Calculated properties

| Compound | Space group | Case | Theory | Remark | Result |
|---|---|---|---|---|---|
| N dangling bond (backed by three Ga) near the interface of SiO2 on the polar faces of Al0.25Ga0.75N | - | 0.9 Å into the Al0.25Ga0.75N from interface 2, the N face, (000-1), of Al0.25Ga0.75N against SiO2, total charge 0, reaction: N• + H2 → N-H + H | LC-ωPBE | one path at one site in one model; a route with other bond changes is lower; a higher saddle may be missing; not checked against measurements | energy of the transition state relative to the neutral dangling bond alone and H2 in the gas 1.15 eV |
| a bilayer of WSSe (Se-W-S from the bottom) on MoSe2 in AbA BcB stacking | - | sites lettered from the bottom, anions in capitals, strained to a common lattice | HSE06 on r2SCAN+rVV10 geometries | not checked against measurements | calculated band gap 1.68 eV |
| wurtzite GaN with Sc on 33.3% of the cation sites | - | (0001) film at -3% biaxial strain, one quasi-random Ga32Sc16N48 cell | DFT-r2SCAN | the same calculation in r2SCAN+rVV10 missed its lab check | optical permittivity perpendicular to c 5.66; optical permittivity along c 5.88 |
| ZrAl | Cmcm | randomly placed Zr atoms on Al sites, 6.2 per 100 lattice sites, or 12% of the Al sites | r2SCAN on PBEsol geometries | - | rough share of the projected density of states at the Fermi level (on Zr) 95 %; rough share of the projected density of states at the Fermi level (on Al) 5 % |
| initially bare α-quartz SiO2(0001), closed by siloxane bridges, after adsorbing 1.4 HBr per nm² | - | 1.44 nm² cell | HSE06//r2SCAN+rVV10 | a rebuilt layer, which a real surface needn't reach | shift of the vacuum level from the unmodified surface (against the potential deep in the slab) -0.29 eV |
| reaction of ZrCl4 with CH3OH to form Zr(CH3O)Cl3 and HCl in the gas phase | - | - | transition-state theory with Eckart tunneling on PBE0-D3(BJ)//ωB97X-D3(BJ) | the same calculation in ωB97M-V missed its lab check on rates | log10 of the rate constant in cm³ molecule⁻¹ s⁻¹ (100 °C, high-pressure limit) -13.9; log10 of the rate constant in cm³ molecule⁻¹ s⁻¹ (200 °C, high-pressure limit) -13.9; log10 of the rate constant in cm³ molecule⁻¹ s⁻¹ (300 °C, high-pressure limit) -13.8; log10 of the rate constant in cm³ molecule⁻¹ s⁻¹ (400 °C, high-pressure limit) -13.7 |
| amorphous ZrO2/amorphous Al2O3 heterostructure | - | O atom (bonded to 2 Zr at 1.97 to 2.00 Å with an angle of 144°; 6.2 Å from the defect's centre; 5.1 Å into the amorphous ZrO2 from the interface) at an O vacancy (charge 0; 1.7 Å into the amorphous ZrO2 from the interface) in a stack | DFT-HSE06 | one small model of the interface | intrinsic-atomic-orbital (IAO) charge of O (ground state) -0.76 e |
| GaN in the flat-layer P6_3/mmc-type hexagonal structure (planarity imposed), 8.33% of cation sites occupied by Sc | - | ε_xx = ε_yy = +3% referred to the wurtzite phase's (0001) plane, one SQS realization, Ga44Sc4N48 | r2SCAN+rVV10 | not checked against measurements | lattice constant a 3.302 Å; lattice constant c 4.739 Å |
| F-terminated Si(111) with one F per top-layer Si atom | - | etch step (*Si)2SiF2 + F2(g) → (*Si)SiF3 + *SiF (F2 breaking the Si-Si back bond; once the site has reacted with 1 F2), 1.15 nm^2 surface supercell | RPBE//r2SCAN+rVV10 | not checked against measurements; an adsorbed atom ends beneath the surface; an adsorbed atom starts beneath the surface | reaction energy (from the separated reactants to the product, at the best site found) -6.45 eV |
| amorphous Al2O3 surface with an OH density of 7.2 nm⁻² | - | reaction [C4H10N]* + MoO2Cl2 → Cl* + [C4H10N]MoO2Cl* at a full inhibitor layer of butylamine (bound by BuNH2 + OH* → C4H10N* + H2O; 3.6 per nm²), less one molecule per cell,, simulation cell cross-section 1.11 nm² | HSE06-D3(BJ)//r2SCAN+rVV10 | not checked against measurements; an unconfirmed saddle; one patch of a glass that a learned potential made; other bonds change too; the slab has a lower form | transition-state energy (relative to the separated reactants) -0.13 eV; activation barrier (from the adsorbed state) 1.20 eV |
| pristine Cu(111) compared to a-HfO2 with a surface OH density of 6.7 per nm² | - | initial uptake of isopropoxodimethylaluminium with no inhibitor, precursor pressure of 10 Pa | transition-state theory on rev-vdW-DF2//r2SCAN+rVV10 (no better than guessing on published processes) | this method missed its lab check on sticking probabilities; first steps on ideal surfaces, not a film's selectivity; one patch of a glass that a learned potential made; the limits are for a further step that takes 1 s or no time; this approach missed its lab check on selectivity; uptake on Cu(111) may be too high; uptake on HfO2 may be too high | lower limit of log10 of the uptake rate on Cu(111) over that on HfO2 (250 °C) -1.3; lower limit of log10 of the uptake rate on Cu(111) over that on HfO2 (350 °C) -1.9; upper limit of log10 of the uptake rate on Cu(111) over that on HfO2 (250 °C) -0.1; upper limit of log10 of the uptake rate on Cu(111) over that on HfO2 (350 °C) -0.4 |
| Si-N bond scission by aqueous NH3 in Si(OH)3-NHSiH3 (a model cluster for Si3N4) | - | 3 additional explicit H₂O, etchant at 1 mol L⁻¹, associative reaction path | DLPNO-CCSD(T)/CBS//B3LYP-D4 plus ωB97M-V/SMD solvation | this method missed its lab check | Gibbs energy of the third intermediate relative to the separated reactants (adduct, 25 °C) 54.4 kJ/mol; Gibbs energy of the fourth transition state relative to the separated reactants (Si-N breaks, 25 °C) 78.2 kJ/mol; Gibbs energy of the product complex relative to the separated reactants (25 °C) 37.7 kJ/mol |
| SiO2 on Si(001) under 1.5% biaxial tension | - | Si atom (bonded to 4 O at 1.62 to 1.63 Å; 5.8 Å into the amorphous SiO2 from the interface) in a stack | r2SCAN ΔSCF on HSE06 geometries | atoms' shifts narrowly missed their lab check; one small model of the interface; the frozen core made Si's shifts 12% too large in test molecules; includes this model's interface dipole | core-level Si 2p binding-energy shift (relative to the mean line inside the Si) 4.26 eV |
| NH2/NH-terminated amorphous Si3N4 (4.3 NH2/nm², 4.3 NH/nm²) | - | reaction N-H* + Hf(MeCp)2Me2 → N-Hf(MeCp)2Me* + CH4 (Hf(MeCp)2Me2 = dimethylbis(methylcyclopentadienyl)hafnium), simulation cell cross-section 2.33 nm² | r2SCAN+rVV10 | not checked against measurements; its edge-sharing tetrahedra may be unusually reactive; one patch of a glass that a learned potential made; the slab has a lower form | reaction energy (from the separated reactants to the adsorbed products) -2.22 eV; reaction energy (from the separated reactants to the separated products) -2.01 eV; desorption energy of the gaseous product 0.21 eV |
| gas-phase dissociative ionization e⁻ + Al(MeCp)Me2 → AlMe2 + MeCp⁺ + 2 e⁻ | - | - | PBE0-D3(BJ)//ωB97X-D3(BJ) | not checked against measurements; a ground state's spin is unsure | thermochemical threshold energy at 0 K 11.15 eV |
| the reaction SiH2* → SiH* + H* on Si-terminated NbSi2(10-12) | - | - | rev-vdW-DF2 | this method missed its lab check | activation barrier from the adsorbed reactant 0.03 eV |